## CNNb2 [Fd-3m]
GGA-PBE results
remark: doubtful: it includes the strain energy of another functional's geometry
total energy with respect to the P4/mmm-ordered phase: -28.91 meV atom⁻¹

## Pb4SSe3 [Imma]
PBE+rVV10L results
remark: doubtful: it includes the strain energy of another functional's geometry
total energy with respect to the P4/mmm-ordered phase: -0.850 meV atom⁻¹

## CaMgO2 [Imma]
revPBE+D3(BJ) results
remark: doubtful: it includes the strain energy of another functional's geometry
total energy with respect to the P4/mmm-ordered phase: -35.84 meV atom⁻¹

## Mg3O4Zn [I4/mmm]
SevenNet-l3i5 (machine-learned potential) results
total energy with respect to the P4/mmm-ordered phase: -2.157 meV atom⁻¹

## GeSe4Sn3 [I4/mmm]
r²SCAN results
remark: doubtful: the cells may differ in a second way, such as a distortion that only some of them made, so their differences needn't come from the stated change
total energy with respect to the P4/mmm-ordered phase: -1.234 meV atom⁻¹

## N2NbZr [Fd-3m]
GGA-PBEsol results
remark: doubtful
total energy with respect to the P4/mmm-ordered phase: -24.86 meV atom⁻¹

## AlN2Sc [Imma]
GGA-PBE results
remark: doubtful: it includes the strain energy of another functional's geometry
total energy with respect to the P4/mmm-ordered phase: -52.78 meV atom⁻¹

## Sc2GaAlN4 [P4mm]
GGA-PBEsol results
total energy with respect to the P4/mmm-ordered phase: -70.25 meV atom⁻¹

## AlIn [Fd-3m]
WC results
remark: doubtful: it includes the strain energy of another functional's geometry
total energy with respect to the P4/mmm-ordered phase: 10.26 meV atom⁻¹

## NiIr [R-3m]
LDA results
remark: doubtful: it includes the strain energy of another functional's geometry
total energy with respect to the P4/mmm-ordered phase: -9.637 meV atom⁻¹

## PbS3SeSn3 [Imma]
rVV10 results
remark: doubtful: it includes the strain energy of another functional's geometry
total energy with respect to the P4/mmm-ordered phase: -5.079 meV atom⁻¹

## TaNbC2 [Fd-3m]
GGA-PBEsol results
remark: doubtful: it includes the strain energy of another functional's geometry
total energy with respect to the P4/mmm-ordered phase: -2.150 meV atom⁻¹

## CrN2Nb [Fd-3m]
WC results
remark: doubtful: it includes the strain energy of another functional's geometry
total energy with respect to the P4/mmm-ordered phase: 13.50 meV atom⁻¹

## GaN4Sc3 [Imma]
GGA-PBEsol results
remark: doubtful: it includes the strain energy of another functional's geometry
total energy with respect to the P4/mmm-ordered phase: 0.818 meV atom⁻¹